At the PBEsol+SOC level, HfCo2In in Fm-3m shows a density of states within about 0.2 eV of the Fermi energy of 0.431 states/eV per atom, a maximum local spin moment of 0.617 Bohr magnetons and a maximum magnitude of the site-projected orbital moment of 0.034 Bohr magnetons. According to MACE-MPA-0 (machine-learned potential), VRhSb in F-43m (under 2.5 GPa) (remark: without LO-TO splitting) has a highest phonon wavenumber at q = 0 (without LO–TO splitting) of 189 1/cm. According to MACE-MPA-0 (machine-learned potential), Hf4PdZn in Cmmm has a compression modulus of 125 GPa. At the DD-PBE0 level, LuSeF in Cmcm shows a calculated energy band gap of 3.87 eV. At the r2SCAN+SOC level, HfZrC in Pmn21 shows a formation enthalpy of -0.73 eV per atom. According to DFT-LDA, TaMo2 in Cmme has a formation enthalpy of -0.05 eV per atom. According to r2SCAN meta-GGA, ordered In0.5Ga0.5Sb in P4/nmm has a unit-cell parameter a of 5.736 Å, a lattice parameter c of 6.391 Å, a density of 6.760 g/cm3, an average nearest-neighbor distance ⟨d_NN⟩ of 2.914 Å and an avg. distance from Sb to its 5 NNs of 2.941 Å. According to HISS, SrAg2In in F-43m (remark: doubtful) has an average v_F of 7.334 10⁵ m/s. At the HISS+SOC level, Pt2Cu2AsPS4 in Cm shows a V/N of 16.8 Å³/atom. At the DFT (PBEsol) level, Nb2VMn3 in P4/mmm ((110)-plane biaxial strain: +1%) shows a density of states within about 0.2 eV of the Fermi energy of 0.380 states/eV per atom, an energy difference ΔE with respect to the unstrained lattice of 3.004 meV/atom and a mean biaxial stress (tension positive) of 3.604 GPa. According to HISS, VTl2F4 in I4/mmm has a magnetization M of 0.43 μB/atom. At the DD-RSH-CAM level, CdSnTeO6 in P312 shows a calculated energy band gap of 4.86 eV.